Calculations on the (211) surface plane of CsCl-type GaIr (Pm-3m, no. 221) with DFT (r2SCAN) yield an electron work function of 4.9 eV.
With r2SCAN+rVV10, we obtain for the (111) surface plane of BiPb3 (Pm-3m, no. 221) an electron work function of 4.0 eV.